Calculated properties

According to CCSD(T)//ωB97X-D3(BJ), Mn(NH2)(CO)2⁻ formation through loss of neutral CO in DEA to gaseous Mn(NH2)(CO)3 (remark: not checked against measurements; some of this molecule's thresholds have a large triples correction; a ground state's spin is unsure) has a thermochemical reaction threshold ΔE(0 K) of 0.30 eV.

According to PBEsol on rescaled r2SCAN geometries, cleavage through a sheet of Mn on Mo sites in the (100) plane of Mo (Im-3m) (2.52 Mn per nm² or 1 per 4 primitive cells of the plane, neutral cell, cut between atomic planes 1.58 Å apart) (remark: not checked against measurements; may be of another magnetic state) has a rigid ΔW_sep per Mn atom (doped minus pure crystal) of -1.08 eV, a peak cohesive stress in unrelaxed cleavage, approximated by the stress at r2SCAN's peak-stress opening of 40.7 GPa and a relative change in maximum cleavage stress with respect to the pristine crystal, estimated at the separation where the r²SCAN traction peaks of -3.6 %.